{"formula": "NiAuSn2Bi4", "sg": "R-3m, no. 166", "xc": "r2SCAN+rVV10", "formation energy [eV/atom]": 0.1}
{"formula": "MgSn2VO6", "sg": "R-3, no. 148", "xc": "r2SCAN+U", "density [g/cm3]": 5.34, "energy relative to competing phases [meV atom⁻¹]": 77}
{"formula": "Ca2Ru2O7", "sg": "Ima2, no. 46", "xc": "DFT (r2SCAN)", "theoretical band gap [eV]": 0.5}
{"formula": "KBa4B3N6(100)", "sg": "Im-3m, no. 229", "xc": "DFT (r2SCAN)", "E_surf [J/m2]": 0.7}
{"formula": "Li4MnO3", "sg": "P63/mmc", "xc": "r2SCAN+U", "net magnetic moment μ [μ_B/atom]": 0.0}
{"formula": "alpha-ferric oxide", "case": "transition: Néel", "xc": "r2SCAN+U linear response", "mean-field Néel temperature T_N from linear-response theory [K]": 1022, "linear-response Curie–Weiss temperature Θ_CW [K]": -911, "spin-wave bandwidth (linear response) [meV]": 115, "magnon velocity from linear response [km s⁻¹]": 34.9, "expt.": "Curie-Weiss temperature = -2000 K (hematite)"}
{"formula": "CsSr4YAs4", "sg": "P21/c", "xc": "DFT (r2SCAN)", "cell volume per atom [Å³ per atom]": 36}
{"formula": "Ta4SnAs5", "sg": "Pmm2", "xc": "r2SCAN+rVV10", "cell volume per atom [Å³ per atom]": 18}